tetragonal LuCu5 [No. 119], Zr substituting for Lu, -2% (001) epitaxial strain, dopant fraction 1/4 / DFT (PBEsol) / density of states within about 0.4 eV of the Fermi energy 0.458 states/eV per atom
rhombohedral BeGeAs2 [No. 160], Ga substituting for Ge, 1/7 substitution / r²SCAN+D3(BJ) / density of states within about 0.4 eV of the Fermi energy 0.124 states/eV per atom
Na2CdPb [F-43m] / DFT (PBEsol) / density of states within about 0.4 eV of the Fermi energy 0.203 states/eV per atom
cubic Pa3Sb4 [No. 220], neutral Pa self-interstitial, 28 atoms per supercell / DFT (PBEsol) / density of states within about 0.4 eV of the Fermi energy 1.957 states/eV per atom
rhombohedral InBP2 [No. 160], S substituting for P (3-fold site), -1% biaxial strain in the (0001) plane (indexed on the ordered cell), 1 in 14 / DFT (PBE) / density of states within about 0.4 eV of the Fermi energy 0.164 states/eV per atom
hexagonal LaYRu6B4 [No. 191] / DFT (PBE) / density of states within about 0.4 eV of the Fermi energy 0.721 states/eV per atom / LaRu3B2–YRu3B2 mixing energy (P6/mmm endmembers as reference) 9.313 meV/atom
tetragonal CoNiSi4 [No. 123] / DFT (r2SCAN) (remark: doubtful) / density of states within about 0.4 eV of the Fermi energy 0.193 states/eV per atom
tetragonal Pt2CuAl [No. 123], Ge substituting for Al, 1/8 substitution / DFT (r2SCAN) / density of states within about 0.4 eV of the Fermi energy 0.201 states/eV per atom
Hf2InC MAX phase [P63/mmc] / r²SCAN+rVV10 / density of states within about 0.4 eV of the Fermi energy 0.249 states/eV per atom
A15 Cr3Ir, Ru substituting for Ir, 12.5% Ru doping / DFT (r2SCAN) / density of states within about 0.4 eV of the Fermi energy 1.309 states/eV per atom
Sn4SiGe5 [Imm2], Sb substituting for Sn (site 2 of 4), 5% Sb / PW91 / density of states within about 0.4 eV of the Fermi energy 0.126 states/eV per atom
rhombohedral ZrTa4C5 [No. 166], neutral Zr-on-Ta antisite defect (site 2 of 2), 40 atoms per supercell / r²SCAN+SOC / density of states within about 0.4 eV of the Fermi energy 0.280 states/eV per atom
rhombohedral TiZrCN [No. 160], neutral Ti vacancy, 28 atoms per supercell / DFT (PBEsol) / density of states within about 0.4 eV of the Fermi energy 0.213 states/eV per atom
trigonal ordered Sn0.5Ge0.25Si0.25 [No. 156], neutral Sn vacancy (next to 4 Sn), 32 atoms per supercell / DFT (PBE) / density of states within about 0.4 eV of the Fermi energy 0.252 states/eV per atom
hexagonal Nb2MoN3 [No. 187], B substituting for N (next to 3 Mo and 3 Nb), 1/12 substitution / DFT (PBEsol) / density of states within about 0.4 eV of the Fermi energy 0.191 states/eV per atom
L10 VIr [No. 123], neutral B in an interstitial position, +0.75% biaxial strain in the (001) plane, 32-atom supercell / DFT (PBEsol) / density of states within about 0.4 eV of the Fermi energy 0.918 states/eV per atom